{"compound": "GeCl4 adsorbate on TiN(111) capped with a saturated NH layer in place of the next N layer", "system": "coverage 1.08 × 10¹⁴ cm⁻², molecular state", "method": "r²SCAN+rVV10", "remark": "an idealized termination; at best metastable, as a reacted form is lower in r2SCAN+rVV10", "min. nonbonded d(Cl···H), Cl in adsorbate, H in surface [Å]": 2.62, "largest change in d(Ge–Cl) from the free to the adsorbed molecule [Å]": 0.108}
{"compound": "BCl3 adsorbed on Si(111), with one H on each top Si atom", "system": "coverage 0.87 per nm², intact", "method": "r²SCAN+rVV10", "min. nonbonded d(Cl···H), Cl in adsorbate, H in surface [Å]": 3.13, "largest change in d(B–Cl) from the free to the adsorbed molecule [Å]": 0.002}
{"compound": "SiMe3Cl adsorbed on 4H-SiC(0001), with one OH on each top Si atom", "system": "coverage 1.02 per nm², intact", "method": "r²SCAN+rVV10", "remark": "an idealized termination", "min. nonbonded d(Cl···H), Cl in adsorbate, H in surface [Å]": 2.64, "largest change in d(Si–Cl) from the free to the adsorbed molecule [Å]": 0.012}